According to r2SCANh, LaTiO2N (LTON) [No. 33] has a net magnetization of 0.00 Bohr magnetons per atom. At the r2SCAN level, Ta8Mn7In5 [Pmmm] shows a net magnetization of 0.00 Bohr magnetons per atom. According to r2SCAN, Mn3GaH [No. 99] has a net magnetization of 0.00 Bohr magnetons per atom. At the r2SCAN+U level, CaYNiF7 [No. 4] shows a net magnetization of 0.00 Bohr magnetons per atom. At the r2SCAN+rVV10 level, ZnSnSb2 (zinc tin antimonide) [No. 156] shows a net magnetization of 0.00 Bohr magnetons per atom. At the r2SCAN level, TiTcO4 [C2/m] shows a net magnetization of 0.00 Bohr magnetons per atom. At the r2SCANh level, Na2Ba2Ag2Pb3Bi2Te7 [No. 156] shows a net magnetization of 0.00 Bohr magnetons per atom. At the r2SCAN+rVV10 level, In2SbSe5 [No. 65] shows a net magnetization of 0.00 Bohr magnetons per atom. At the r2SCAN level, TiRu3B2 [Pmc21] shows a net magnetization of 0.00 Bohr magnetons per atom. At the r2SCAN level, Cu2WO6 [No. 136] shows a net magnetization of 0.00 Bohr magnetons per atom. At the r2SCAN level, Cs2AuBi [No. 11] shows a net magnetization of 0.00 Bohr magnetons per atom. At the r2SCAN level, Zn4SiN4 [No. 61] shows a net magnetization of 0.00 Bohr magnetons per atom. According to HSE06, AlReO4 [No. 12] has a net magnetization of 0.00 Bohr magnetons per atom. According to r2SCAN+U, Ni2WO6 [No. 2] has a net magnetization of 0.00 Bohr magnetons per atom. At the r2SCAN level, CaCu4O3 [No. 139] (remark: the magnetic order is undecided) shows a net magnetization of 0.00 Bohr magnetons per atom. According to r2SCAN, HfFe4P2 [P42/mnm] has a net magnetization of 1.31 Bohr magnetons per atom.